KNaAu2S2 [Amm2] by DD-r2SCANH -> theoretical band-gap energy 3.5 eV
zincblende CdS [F$\bar{4}$3m] by vdW-DF2 -> theoretical minimum direct band gap 0.647 eV; vs experiment: band gap 2.42 eV (sphalerite, 298 K)